Calculated properties

1. acid ionization of [Au(H₂O)₄]³⁺ in water to H⁺ and the conjugate base [Au(OH)(H₂O)₃]²⁺: ωB97M-V/SMD//B3LYP-D4 with 12 explicit outer waters plus a DLPNO-CCSD(T) correction found without them (remark: the same calculation in ωB97M-V/SMD missed its lab check; the method's mean absolute error on like measurements is 1.9 log units) −log Ka at 25 °C -5.1
2. formation of the [Cu(C₂H₃O₂)(OH)]⁻ anion by H⁺ release from aqueous [Cu(C₂H₃O₂)(H₂O)], ligand, in any protonation state: acetate: LC-ωPBE-D3(BJ)/SMD//B3LYP-D4 with no outer waters and a literature proton hydration energy (remark: the same calculation in ωB97M-V/SMD missed its lab check; the method's mean absolute error on like measurements is 4.1 log units) −log Ka at 25 °C 10.0